1. rock-salt LaBi, conduction electrons: r²SCAN+SOC (remark: The undoped crystal's own electrons and holes change the coefficient by 10 μV/K or more up to 10²⁰ per cm³ at 300 K, up to 10²¹ at 600 K and up to 10²¹ at 900 K, and the second set's often at heavier doping and lower temperature too. Those values hang on the overlap, and on giving electrons and holes the same relaxation time. r2SCAN can close a real gap. HSE06 gives these bands no gap) S (600 K, doping 1e+18 cm⁻³) -17 μV K⁻¹, S (600 K, doping 1e+19 cm⁻³) -18 μV K⁻¹, S (600 K, doping 1e+20 cm⁻³) -21 μV K⁻¹, S (600 K, doping 1e+21 cm⁻³) -33 μV K⁻¹
2. Mn3AlB4 in Pmmm, orthorhombic: r2SCAN rms vibrational amplitude of B in the a direction at 298 K 0.069 Å, u_rms(B) along b at 298 K 0.057 Å, rms thermal displacement of B atoms parallel to c at 298 K 0.062 Å
3. InSb2S4F in C2/m, monoclinic: HSE06+SOC S_undoped(900 K) with DOS scattering -976 μV K⁻¹
4. Mg3CoCl8 in R-3m, rhombohedral, absolute temperature 600 K: r²SCAN+U+rVV10 phonon frequency below which 50% of the heat is carried 57 cm-1, phonon frequency below which 90% of the heat is carried 143 cm-1